DFT results

The reaction Al(NMe2)* + 2 F* → Al vacancy + AlF2(NMe2)(g) at a top Al atom (originally bonded to 5 F) on amorphous AlF₃ (a-AlF₃) (1.39 nm² cell) was studied in RPBE//r2SCAN+rVV10 (remark: not checked against measurements; one site of one small amorphous model), where its energy change on desorption of the etch product equals 1.79 eV.
Within RPBE//r2SCAN+rVV10, the reaction Hf(HCOO)3* + F* → Hf vacancy + HfF(HCOO)3(g) at a top Hf atom (originally bonded to 6 F) on HfF₄(100) slab (1.52 nm² cell) (remark: not checked against measurements) is found to have an energy change on desorption of the etch product of 0.94 eV.
Within rev-vdW-DF2//r2SCAN+rVV10, the reaction Zr(Me2amd)* + 3 F* → Zr vacancy + ZrF3(Me2amd)(g) (Me2amd = N,N'-dimethylacetamidinate) at a top Zr atom (originally bonded to 6 F) on (1̄11) face of β-ZrF₄ (1.80 nm² cell) (remark: not checked against measurements) is found to have an energy change on desorption of the etch product of 2.46 eV.
The reaction Al(py)2* + 3 F* → Al vacancy + AlF3(py)2(g) (py = pyridine) at a top Al atom (originally bonded to 4 F and 2 O) on amorphous AlOF (a-AlOF) (in a rebuilt form of the surface, 1.39 nm² cell) was studied in RPBE//r2SCAN+rVV10 (remark: not checked against measurements; a state may be metastable; crowded by its periodic images; one site of one small amorphous model), where its energy change on desorption of the etch product equals 0.81 eV.
The reaction Hf(CO)2* + 4 F* → Hf vacancy + HfF4(CO)2(g) at a top Hf atom (originally bonded to 5 F and 1 O) on amorphous HfO₂ with 6.7 F/nm² (1.19 nm² cell) was studied in HSE06-D3(BJ)//r2SCAN+rVV10 (remark: not checked against measurements; a state may be metastable; one patch of a glass that a learned potential made; the surface is metastable, as it has a lower form), where its energy change on desorption of the etch product equals 3.66 eV.
Within HSE06-D3(BJ)//r2SCAN+rVV10, the reaction La(acnac)* + 2 F* → La vacancy + LaF2(acnac)(g) (acnac = 4-iminopent-2-en-2-olate) at a top La atom (originally bonded to 9 F) on LaF3(0001) (1.33 nm² cell) (remark: not checked against measurements) is found to have an energy change on desorption of the etch product of 5.70 eV.
Within HSE06-D3(BJ)//r2SCAN+rVV10, the reaction SnH2* + 2 F* → Sn vacancy + SnH2F2(g) at a top Sn atom (originally bonded to 5 O and 1 F) on fluorinated rutile SnO₂(110) slab with 9.3 surface F per nm² (1.29 nm² cell) (remark: not checked against measurements; a state may be metastable; sensitive to the slab's thickness) is found to have an energy change on desorption of the etch product of 3.43 eV.
The reaction Hf(py)* + 4 F* → HfF4(py)(g) (py = pyridine) at the added Hf atom (originally bonded to 6 F) on HfF₄(100) with a single extra HfF₄ formula unit (1.52 nm² cell) was studied in HSE06-D3(BJ)//r2SCAN+rVV10 (remark: not checked against measurements), where its energy change on desorption of the etch product equals 2.27 eV.
Within rev-vdW-DF2//r2SCAN+rVV10, the reaction Al(dmae)3* + 3 H* (on O) → Al vacancy holding 3 H + Al(dmae)3(g) (dmae = 2-dimethylaminoethoxide) at a top Al atom (originally bonded to 3 O) on bare α-Al2O3(0001) (1.37 nm² cell) (remark: not checked against measurements; a state may be metastable; crowded by its periodic images) is found to have an energy change on desorption of the etch product of 5.85 eV.
Within ωB97M-V//r2SCAN+rVV10, the reaction Mg(PEt3)2* + 2 Cl* → Mg vacancy + MgCl2(PEt3)2(g) at a top Mg atom (originally bonded to 5 Cl) on MgCl2(10-14) (1.56 nm² cell) (remark: not checked against measurements; a state may be metastable) is found to have an energy change on desorption of the etch product of 2.59 eV.
The reaction Ga(dmae)2* + F* → Ga vacancy + GaF(dmae)2(g) (dmae = 2-dimethylaminoethoxide) at a top Ga atom (originally bonded to 3 F and 2 O) on fluorinated β-Ga2O3(010), with 11.6 F per nm² (1.37 nm² cell) was studied in r2SCAN+rVV10 (remark: not checked against measurements; a state may be metastable; the surface is metastable, as it has a lower form), where its energy change on desorption of the etch product equals 5.82 eV.
The reaction Ga(NMe2)2* + F* → Ga vacancy + GaF(NMe2)2(g) at a top Ga atom (originally bonded to 5 F) on GaF₃(011̄2) at its fivefold site (2.01 nm² cell) was studied in rev-vdW-DF2//r2SCAN+rVV10 (remark: not checked against measurements; a state may be metastable), where its energy change on desorption of the etch product equals 3.92 eV.
Within HSE06-D3(BJ)//r2SCAN+rVV10, the reaction Zn(dmae)2* + 2 H* (on O) → Zn vacancy holding 2 H + Zn(dmae)2(g) (dmae = 2-dimethylaminoethoxide) at a top Zn atom (originally bonded to 3 O) on clean (101̄0)-oriented slab of wurtzite ZnO (1.34 nm² cell) (remark: not checked against measurements; crowded by its periodic images) is found to have an energy change on desorption of the etch product of 4.65 eV.
Within ωB97M-V//r2SCAN+rVV10, the reaction Ni(CO)2* + 2 Cl* → Ni vacancy + NiCl2(CO)2(g) at a top Ni atom (originally bonded to 5 Cl) on NiCl₂(101̄4) slab (1.44 nm² cell) (remark: not checked against measurements) is found to have an energy change on desorption of the etch product of 2.40 eV.
The reaction Co(CO)3* → Co(CO)3(g) at the added Co atom (originally bonded to 3 Co) on Co(0001) with an adatom (1.31 nm² cell) was studied in RPBE//r2SCAN+rVV10 (remark: not checked against measurements; a state may be metastable), where its energy change on desorption of the etch product equals 1.64 eV.
Within rev-vdW-DF2//r2SCAN+rVV10, the reaction CuBr(PMe3)* → CuBr(PMe3)(g) at the added Cu atom (originally bonded to 3 Cu) on Cu(111) with an adatom (1.37 nm² cell) (remark: not checked against measurements) is found to have an energy change on desorption of the etch product of 1.80 eV.
Within RPBE//r2SCAN+rVV10, the reaction SrH2* → Sr vacancy + SrH2(g) at a top Sr atom (originally bonded to 7 F) on SrF₂(111) slab (1.29 nm² cell) (remark: not checked against measurements) is found to have an energy change on desorption of the etch product of 4.87 eV.
The reaction Cu(py)2* + 2 Cl* → Cu vacancy + CuCl2(py)2(g) (py = pyridine) at a top Cu atom (originally bonded to 4 Cl) on CuCl₂(001) slab (1.67 nm² cell) was studied in rev-vdW-DF2//r2SCAN+rVV10 (remark: not checked against measurements; a lower magnetic state may exist; a state may be metastable; its electronic state is in doubt), where its energy change on desorption of the etch product equals 1.92 eV.
Within rev-vdW-DF2//r2SCAN+rVV10, the reaction Zn(Me2amd)* + F* → Zn vacancy + ZnF(Me2amd)(g) (Me2amd = N,N'-dimethylacetamidinate) at a top Zn atom (originally bonded to 5 F) on ZnF₂(110) slab (1.65 nm² cell) (remark: not checked against measurements) is found to have an energy change on desorption of the etch product of 3.25 eV.
The reaction Fe(CO)* + 2 Cl* → Fe vacancy + FeCl2(CO)(g) at a top Fe atom (originally bonded to 5 Cl) on FeCl2(10-14) (1.50 nm² cell) was studied in r2SCAN+rVV10 (remark: not checked against measurements; another spin state is close in energy; includes a rearrangement of the surface; the vacancy's form may be peculiar to r2SCAN+rVV10), where its energy change on desorption of the etch product equals 2.07 eV.
The reaction ScCl3* → Sc vacancy + ScCl3(g) at a top Sc atom (originally bonded to 6 F) on hexacoordinate site on the (100) face of ScF₃ (1.62 nm² cell) was studied in RPBE//r2SCAN+rVV10 (remark: not checked against measurements; a state may be metastable; includes a rearrangement of the surface; the vacancy's form may be peculiar to r2SCAN+rVV10), where its energy change on desorption of the etch product equals 2.91 eV.
Within ωB97M-V//r2SCAN+rVV10, the reaction Li* + F* → Li vacancy + LiF(g) at a top Li atom (originally bonded to 5 F) on LiF(100) slab (1.18 nm² cell) (remark: not checked against measurements) is found to have an energy change on desorption of the etch product of 4.07 eV.
Within RPBE//r2SCAN+rVV10, the reaction Hf(acac)4* + 4 H* (on O) → Hf vacancy holding 4 H + Hf(acac)4(g) at a top Hf atom (originally bonded to 6 O) on bare monoclinic HfO2(-111) (1.31 nm² cell) (remark: not checked against measurements; a state may be metastable; crowded by its periodic images) is found to have an energy change on desorption of the etch product of -1.26 eV.
The reaction Zn(OCH3)* + Cl* → Zn vacancy + ZnCl(OCH3)(g) at a top Zn atom (originally bonded to 4 Cl) on (100) surface of δ-ZnCl₂ (1.82 nm² cell) was studied in RPBE//r2SCAN+rVV10 (remark: not checked against measurements), where its energy change on desorption of the etch product equals 1.43 eV.